{"compound": "a single Zr adatom at a B step (with a triangular microfacet) of Ir(111)", "method": "transition-state theory on RPBE with r²SCAN+rVV10's prefactor", "remark": "the same calculation in r2SCAN+rVV10 missed its lab check on barriers; the prefactor is assumed, and may be tenfold off", "rate per path of descending the step by exchange (25 °C) [s⁻¹]": 5.5, "rate per path of descending the step by exchange (100 °C) [s⁻¹]": 1200, "rate per path of descending the step by exchange (250 °C) [s⁻¹]": 570000, "rate per path of descending the step by exchange (400 °C) [s⁻¹]": 1.7e+07}
{"compound": "single Zn atom adsorbed at the B step edge (triangular microfacet) of Ag(111)", "method": "transition-state theory on r²SCAN+rVV10", "remark": "this method missed its lab check on barriers; the prefactor is assumed, and may be tenfold off", "rate per path of descending the step by exchange (25 °C) [s⁻¹]": 4e+10}
{"compound": "a single Co adatom at a close-packed step of Mo(110)", "method": "transition-state theory on PBEsol with r²SCAN+rVV10's prefactor", "remark": "the same calculation in r2SCAN+rVV10 missed its lab check on barriers; functionals disagree on its spin; the prefactor is assumed, and may be tenfold off", "rate per path of descending the step by exchange (25 °C) [s⁻¹]": 0.0041, "rate per path of descending the step by exchange (100 °C) [s⁻¹]": 3.9, "rate per path of descending the step by exchange (250 °C) [s⁻¹]": 9400, "rate per path of descending the step by exchange (400 °C) [s⁻¹]": 710000}
{"compound": "single Cu atom adsorbed at the B step edge (triangular microfacet) of Ni(111)", "method": "transition-state theory on RPBE", "remark": "the same calculation in r2SCAN+rVV10 missed its lab check on barriers; the prefactor is assumed, and may be tenfold off", "rate per path of descending the step by exchange (25 °C) [s⁻¹]": 230000, "rate per path of descending the step by exchange (100 °C) [s⁻¹]": 5.6e+06, "rate per path of descending the step by exchange (250 °C) [s⁻¹]": 2.1e+08, "rate per path of descending the step by exchange (400 °C) [s⁻¹]": 1.6e+09}